First-principles data

compound	method	remark	log10 of the first-order rate coefficient at the high-pressure limit, in s⁻¹, at 200 °C	log10 of the first-order rate coefficient at the high-pressure limit, in s⁻¹, at 300 °C	log10 of the first-order rate coefficient at the high-pressure limit, in s⁻¹, at 400 °C
gas-phase reaction AlMe2(OEt) → AlHMe2 + MeCHO	transition-state theory on ωB97M-V//PBE0-D3(BJ)	not checked against measurements; the saddle lies below the separated products	-4.7	-1.5	0.7
the gas-phase reaction Sn(OiPr)4 → SnH(OiPr)3 + Me2CO	transition-state theory on r2SCAN-D4//PBE0-D3(BJ)	not checked against measurements	-3.7	-0.5	1.7
gas-phase reaction BiH2(OMe) → BiH3 + HCHO	transition-state theory on CCSD(T)//PBE0-D3(BJ)	not checked against measurements	-11.1	-6.8	-3.8
gas-phase reaction Sr(OEt)2 → Sr(OH)(OEt) + C2H4	transition-state theory on ωB97M(2)//PBE0-D3(BJ)	not checked against measurements	-15.3	-10.3	-6.8
the gas-phase reaction Ga(NEt2)3 → Ga(NHEt)(NEt2)2 + C2H4	transition-state theory on ωB97M-V//PBE0-D3(BJ)	not checked against measurements	-16.7	-11.5	-7.7
the gas-phase reaction SnH3(NiPr2) → SnH3(NHiPr) + propene	transition-state theory on ωB97M(2)//PBE0-D3(BJ)	not checked against measurements	-15.4	-10.3	-6.8
gas-phase reaction Ta(OMe)5 → TaH(OMe)4 + HCHO	transition-state theory on PBE0-D3(BJ)	not checked against measurements; the saddle lies below the separated products	-9.8	-5.7	-2.9
gas-phase reaction B(NEtMe)3 → BH(NEtMe)2 + MeN=CHMe	transition-state theory on CCSD(T)//PBE0-D3(BJ)	not checked against measurements	-18.1	-12.4	-8.5
gas-phase reaction ZnH(NEt2) → ZnH2 + EtN=CHMe	transition-state theory on r2SCAN-D4//PBE0-D3(BJ)	not checked against measurements	-3.5	-0.4	1.7
gas-phase reaction SnMe3Et → SnHMe3 + C2H4	transition-state theory on r2SCAN-D4//PBE0-D3(BJ)	not checked against measurements	-21.3	-15.2	-11.0
the gas-phase reaction BiH2(tBu) → BiH + isobutane	transition-state theory on CCSD(T)//PBE0-D3(BJ)	not checked against measurements; the products need a change of spin	-2.6	0.2	2.2
the gas-phase reaction AsH2(OtBu) → AsH + tBuOH	transition-state theory on r2SCAN-D4//PBE0-D3(BJ)	not checked against measurements; the products need a change of spin	-8.0	-4.3	-1.6
the gas-phase reaction Ti(OMe)3(OiPr) → Ti(OH)(OMe)3 + propene	transition-state theory on PBE0-D3(BJ)	not checked against measurements	-14.0	-9.2	-5.7
the gas-phase reaction AsEt3 → AsHEt2 + C2H4	transition-state theory on PBE0-D3(BJ)	not checked against measurements	-15.5	-10.4	-6.7
gas-phase reaction Hf(NMe2)3(OEt) → Hf(NMe2)3(OH) + C2H4	transition-state theory on r2SCAN-D4//PBE0-D3(BJ)	not checked against measurements	-16.0	-10.9	-7.2
gas-phase reaction Zr(NMe2)3(O2CH) → ZrH(NMe2)3 + CO2	transition-state theory on r2SCAN-D4//PBE0-D3(BJ)	not checked against measurements; the saddle lies below the separated products	-6.1	-2.7	-0.3